{"formula": "Ga₃As₂Sb", "sg": "Cm", "xc": "GGA-PBEsol", "ΔE_f [eV atom⁻¹]": -0.2}
{"formula": "ordered TiS₁.₅Se₀.₅", "sg": "P3m1", "xc": "PET-MAD-S 1.6 (machine-learned potential)", "remark": "doubtful: it includes the strain energy of another functional's geometry", "ΔE_f [eV atom⁻¹]": -1.5}
{"formula": "1T-HfSe₂", "xc": "PBE+D3(BJ)", "ΔE_f [eV atom⁻¹]": -1.3}
{"formula": "In₂PN", "sg": "R3m", "xc": "r²SCAN", "ΔE_f [eV atom⁻¹]": 0.0}
{"formula": "Zr₂Pd₅Zn₅", "sg": "Cm", "xc": "PET-OMat-S (machine-learned potential)", "ΔE_f [eV atom⁻¹]": -0.4}
{"formula": "CoMn", "sg": "R3̄m", "xc": "PET-OMat-S (machine-learned potential)", "ΔE_f [eV atom⁻¹]": 0.1}
{"formula": "ordered Ta₀.₅Nb₁.₅AsN", "sg": "Cm", "xc": "MACE-MPA-0 (machine-learned potential)", "remark": "doubtful: it relaxed to a cell whose proportions differ from the given one's by over 8%", "ΔE_f [eV atom⁻¹]": -0.6}
{"formula": "In₂GaAs₃", "sg": "Cc", "xc": "GGA-PBE", "ΔE_f [eV atom⁻¹]": -0.3}
{"formula": "SrCaAsBr", "sg": "P4/mmm", "xc": "PET-MAD-S 1.6 (machine-learned potential)", "ΔE_f [eV atom⁻¹]": -1.8}
{"formula": "ordered In₀.₅Ga₀.₅As₀.₅Sb₀.₅", "sg": "R3m", "xc": "r²SCAN", "remark": "doubtful: it includes the strain energy of another functional's geometry", "ΔE_f [eV atom⁻¹]": -0.3}
{"formula": "NaCl-type BaS", "xc": "GGA-PBEsol", "ΔE_f [eV atom⁻¹]": -2.1, "experiment": "formation enthalpy = -108.1 kcal/mol (298 K)"}
{"formula": "HfZrO4", "sg": "I-4m2", "xc": "GGA-PBEsol", "ΔE_f [eV atom⁻¹]": -3.5}